## Hg3Bi2 (Pn-3m)
LAK results
remark: doubtful
electronic DOS in a window of about ±0.2 eV centered on the Fermi energy: 0.494 states/eV per atom

## MoSi4C5 (P3m1, #156), +3% uniaxial strain along [0001]
GFN1-xTB (tight binding) results
electronic DOS in a window of about ±0.2 eV centered on the Fermi energy: 0.340 states/eV per atom
total energy per atom referenced to zero strain: 10.15 meV atom⁻¹
uniaxial stress (+ tensile, − compressive): 7.655 GPa

## hexagonal vanadium diboride, -2% biaxial strain in the (0001) plane
DFT (r2SCAN) results
electronic DOS in a window of about ±0.2 eV centered on the Fermi energy: 0.384 states/eV per atom
mean carrier speed at the Fermi energy: 5.170 10⁵ m/s
total energy per atom referenced to zero strain: 15.96 meV atom⁻¹
mean in-plane stress σ_∥ (positive = tensile): -16.78 GPa

## InTe (Fm-3m), at 1 GPa
PBE+SOC results
electronic DOS in a window of about ±0.2 eV centered on the Fermi energy: 0.498 states/eV per atom

## face-centered cubic copper, +0.8% uniaxial strain along [111]
DFT (PBE) results
electronic DOS in a window of about ±0.2 eV centered on the Fermi energy: 0.292 states/eV per atom
mean carrier speed at the Fermi energy: 11.01 10⁵ m/s
total energy per atom referenced to zero strain: 0.402 meV atom⁻¹
uniaxial stress (+ tensile, − compressive): 1.446 GPa

## Mo3Ir3Ge2Si (P-6)
LAK results
electronic DOS in a window of about ±0.2 eV centered on the Fermi energy: 0.822 states/eV per atom

## Ta2CuAl5 (P4/mmm, #123)
DFT (r2SCAN) results
electronic DOS in a window of about ±0.2 eV centered on the Fermi energy: 0.481 states/eV per atom

## PbSiGe2 (P-4m2, #115)
DFT (PBE) results
remark: doubtful
electronic DOS in a window of about ±0.2 eV centered on the Fermi energy: 0.101 states/eV per atom

## LaCrO2S (P4/mmm)
RPBE results
remark: not the ground state
electronic DOS in a window of about ±0.2 eV centered on the Fermi energy: 0.339 states/eV per atom
spin polarization ratio near the Fermi energy: 93.75 %
largest single-site spin moment (m_max): 2.698 Bohr magnetons

## Ti2TaNbRu4 (P4/mmm, #123), -1% uniaxial strain along [110]
r2SCAN+rVV10 results
remark: doubtful
electronic DOS in a window of about ±0.2 eV centered on the Fermi energy: 0.764 states/eV per atom

## ordered Zn0.875Mg0.125 (P-6m2, #187)
DFT (PBEsol) results
electronic DOS in a window of about ±0.2 eV centered on the Fermi energy: 0.229 states/eV per atom

## SbVP2Cl2 (P-6m2, #187)
DFT (LDA) results
electronic DOS in a window of about ±0.2 eV centered on the Fermi energy: 0.534 states/eV per atom
largest single-site spin moment (m_max): 0.001 Bohr magnetons

## rhodium dioxide, 2D sheet, +1% biaxial strain in its plane
DFT (PBEsol) results
electronic DOS in a window of about ±0.2 eV centered on the Fermi energy: 0.952 states/eV per atom
total energy per atom referenced to zero strain: 2.880 meV atom⁻¹
mean normal membrane stress (tension positive): 1.842 N/m

## ordered NiSi0.25Ge0.75 (Pm, #6), +3% biaxial strain in the (001) plane
DFT (r2SCAN) results
electronic DOS in a window of about ±0.2 eV centered on the Fermi energy: 0.274 states/eV per atom

## Sr2Ti2As2OF2 (I4/mmm, #139)
BLYP results
electronic DOS in a window of about ±0.2 eV centered on the Fermi energy: 0.454 states/eV per atom

## WCO4 (F-43m, #216), at 1.5 GPa
DFT (r2SCAN) results
electronic DOS in a window of about ±0.2 eV centered on the Fermi energy: 0.595 states/eV per atom

## TiW (Pm-3m, #221), +0.5% biaxial strain in the (001) plane
revPBE results
electronic DOS in a window of about ±0.2 eV centered on the Fermi energy: 1.625 states/eV per atom
mean carrier speed at the Fermi energy: 4.558 10⁵ m/s

## gamma′-NbCo3, at 7.5 GPa
optB88-vdW results
electronic DOS in a window of about ±0.2 eV centered on the Fermi energy: 0.994 states/eV per atom
mean carrier speed at the Fermi energy: 2.683 10⁵ m/s
modulus of rigidity (Hill average): 145.7 GPa
E_VRH: 371.0 GPa
C11: 411.1 GPa
C12: 204.1 GPa

## LaScSb (I4/mmm)
DFT (PBEsol) results
electronic DOS in a window of about ±0.2 eV centered on the Fermi energy: 1.468 states/eV per atom

## TaCrC2 (R-3m, #166)
DFT (PBE) results
electronic DOS in a window of about ±0.2 eV centered on the Fermi energy: 0.536 states/eV per atom
mean carrier speed at the Fermi energy: 3.582 10⁵ m/s
spin polarization ratio near the Fermi energy: 30.59 %
largest single-site spin moment (m_max): 1.695 Bohr magnetons

## WMo2 (C2/m, #12), +3.6% shear strain between [010] and [001]
r2SCAN+D3(BJ) results
electronic DOS in a window of about ±0.2 eV centered on the Fermi energy: 0.496 states/eV per atom

## TiRu3CN3 (P3m1, #156), on the lattice of TiMo3CN3
LAK results
electronic DOS in a window of about ±0.2 eV centered on the Fermi energy: 0.549 states/eV per atom
spin polarization ratio near the Fermi energy: -1.72 %
largest single-site spin moment (m_max): 0.917 Bohr magnetons

## α-yttrium dicarbide, +1% biaxial strain in the (100) plane
DFT (LDA) results
electronic DOS in a window of about ±0.2 eV centered on the Fermi energy: 0.266 states/eV per atom
mean carrier speed at the Fermi energy: 9.248 10⁵ m/s

## dinickel germanide (P63/mmc, #194), -1% biaxial strain in the (0001) plane
DFT (r2SCAN) results
electronic DOS in a window of about ±0.2 eV centered on the Fermi energy: 0.595 states/eV per atom